Task: estimate the a collision-limit estimate on PBE0-D3(BJ) with Lindemann falloff result for the gas-phase reaction PtCl2(CO)2 → PtCl2(CO) + CO (remark: not checked against measurements).
Answer: log10 of an upper bound on the rate constant in s⁻¹ at 300 °C, in 100 Pa of N2 -0.3

Q: What does ωB97M-V//ωB97X-D3(BJ) give for the gas-phase ion-pair formation e⁻ + Hf(iPr)(OMe)3 → Hf(iPr)(OMe)2⁺ (rearranged) + OCH3⁻ + e⁻ (remark: not checked against measurements)?
A: The thermodynamic threshold (T = 0 K) is 9.40 eV.

Q: What does PBEsol give for H at an interstitial site (H_{i}) in zinc-blende Si0.5Ge0.5 [F-43m] (an ordered alloy, in the lowest form on its migration path) (remark: not checked against measurements)?
A: The lowest diagonal component of the elastic dipole tensor in its principal axes, for charge state +1 and a Fermi level at the valence band edge (positive if it swells the crystal) is 4.2 eV, the middle of the three eigenvalues of the elastic dipole P, charge state q = +1, Fermi level pinned at the VBM, P > 0 for expansion is 4.2 eV and the largest principal elastic dipole component, q = +1, Fermi level referenced to and set at the VBM (positive sign for lattice dilation) is 8.4 eV.

Task: estimate the r2SCAN-D4//PBE0-D3(BJ) result for the gas-phase reaction SbH2(NEtMe) → SbH2 + NEtMe (remark: not checked against measurements).
Answer: ΔH_diss(298 K) of the bond 177.1 kJ mol⁻¹

Q: What does RPBE//r2SCAN+rVV10 give for the etch step *TiCl3 + HCl(g) → *TiCl3-Cl + H (on 1 O) (HCl splitting its H-Cl bond; once the site has reacted with 3 HCl) on bare anatase TiO2(101) (1.16 nm² cell) (remark: not checked against measurements; other bonds change too; the product isn't quite the equation's)?
A: The E(product) − E(separated reactants) is 0.02 eV.

Q: What does r²SCAN give for a substitutional Co impurity (CoSi) in diamond cubic Si [Fd-3m] (net spin 1 μB at charge 0 and 2 μB at charge -1) (remark: may be a broken-symmetry spin state; this method missed its lab check)?
A: The (-/0) acceptor level above the valence band is 0.49 eV and the (-/0) acceptor level below the conduction band is 0.28 eV.
As measured, Si (Fd-3m) has a defect level above the valence band of 0.39 eV (for Co, acceptor) and a defect level below the conduction band of 0.53 eV (for Co, acceptor, atomic configuration uncertain, Hall effect or DLTS).

Task: estimate the r2SCAN-D4/SMD//B3LYP-D4 result for the aqueous cleavage of the Si-O bond of Si(OH)2F-OH by F⁻ (3 further explicit waters, etchant at 1 mol/L, associative path) (remark: this method missed its lab check; the change with temperature is unreliable).
Answer: log10 of the Eyring rate constant per bond (s⁻¹) at 80 °C and 1 M etchant 2.2

Q: What does ωB97M-V//r2SCAN+rVV10 give for O3 adsorbed on H-terminated 4H-SiC(0001), with one H on each top Si atom (coverage 1.02 per nm², intact) (remark: not checked against measurements; at best metastable, as a reacted form is lower in r2SCAN+rVV10)?
A: The E_ads (negative for stable adsorption) is -0.15 eV.

Q: What does r²SCAN give for an Al-on-Nb antisite defect (AlNb) in tetragonal Al3Nb [I4/mmm] (D022 structure)?
A: The relaxation volume in a 108-site supercell is 2.7 Å^3 and the Q_Bader(Al), antisite is 0.20 e.

Task: estimate the rev-vdW-DF2 result for the band of the twist of NH2 bonded to Hf and Si (mixed with the rock of NH2 bonded to Hf and Si; one mode per cell) at the reacting site after the step N-H* + Hf(NEtMe)4 → N-Hf(NEtMe)3* + HNEtMe on α-cristobalite SiO2(101) at a coverage of 4.9 NH2 nm⁻² (1.6 nm² cell) (remark: such values missed their lab check in r2SCAN+rVV10; one of several forms of this termination; the product may have lower forms).
Answer: harm. freq. 1021 1/cm

Q: What does RPBE + dilute-defect thermodynamics give for interstitial Al in Al2Ca [Fd-3m] (remark: not checked against measurements; a host atom left its site as it relaxed)?
A: The low-T effective defect formation energy, E_f^eff, for the on-stoichiometry crystal is 2.84 eV.

Task: estimate the LAK on r2SCAN geometries result for an O atom (bonded to 3 Ga at 1.79 to 1.91 Å) in a-GaZnO (Ga:Zn = 5:1) (defect-free, quenched sample 2) (remark: such values missed their lab check; a learned potential made the glass).
Answer: ¹⁷O NMR quadrupolar coupling parameter C_Q 4.78 MHz

Q: What does r2SCAN-D4/SMD//B3LYP-D4 with 12 explicit outer waters give for the reaction [Zn(C2H6O7P2)(H2O)4](aq) ⇌ [Zn(C2H5O7P2)(H2O)4]⁻(aq) + H⁺(aq) (ligand, in any protonation state: 1-hydroxyethane-1,1-diphosphonate) (remark: the same calculation in ωB97M-V/SMD missed its lab check; the method's mean absolute error on like measurements is 2.6 log units)?
A: The pKa (25 °C) is -1.8.

Task: estimate the transition-state theory on rev-vdW-DF2//r2SCAN+rVV10 result for bis(ethylcyclopentadienyl)ruthenium adsorbed on a full inhibitor layer of acetylacetone (enol) (bound by Hacac + OH* → C5H7O2* + H2O; 2.8 per nm²) on wurtzite CoO(0001) with 5.7 bridging OH per nm² (a model of native cobalt oxide) (1.40 nm² cell, gas at 10 Pa) (remark: not checked against measurements; this method nearly closes the oxide's gap; with estimated vibrations).
Answer: log10 θ_eq of the intact molecule at 250 °C, neglecting reactions -8.6

Task: estimate the PBE0-D3(BJ) result for the gas-phase reaction SiH2Me2 + NH3 → SiH2Me(NH2) + CH4.
Answer: modulus of the imaginary harmonic frequency of the transition structure 1085 1/cm, d_TS(N-H), breaking bond 1.153 Å, d_TS(Si-C), breaking bond 2.384 Å, length of the incipient C-H bond at the first-order saddle point 1.577 Å and length of the incipient Si-N bond at the first-order saddle point 1.882 Å

Q: What does transition-state theory on optB88-vdW//r2SCAN+rVV10 give for the reaction WCl5 → WCl4* + Cl* at a full inhibitor layer of acetylacetone (enol) (bound by Hacac → C5H7O2* + ½ H2; 3.4 per nm²), less one molecule per cell, on bare TiN(100) (1.78 nm² cell, gas at 10 Pa) (remark: not checked against measurements; from a constrained structure, not a true saddle; its electronic state is in doubt; with estimated vibrations)?
A: The log10(net TOF / s⁻¹) at 250 °C, without competing reactions is 4.1, the log10(net TOF / s⁻¹) at 400 °C, without competing reactions is 4.0 and the log10(net TOF / s⁻¹) at 550 °C, without competing reactions is 4.0.